formula & system & functional & remark & infrared intensity (per cell, summed over both in-plane directions) [km/mol] \\
\hline
α-cristobalite SiO2(101) with 4.9 single silanols per nm² & band of the antisymmetric deformation of CH3 bonded to N (12 modes per cell) at the reacting site after the step O-SiMe3* + Sn(NMe2)4 → O-Sn(NMe2)3* + SiMe3(NMe2) (earlier: SiMe3(NMe2) binds at O-H and loses NMe2 as HNMe2), 1.6 nm² cell & DFT (PBEsol) & not checked against measurements; the product may have lower forms; rough, from few k-points & 110 \\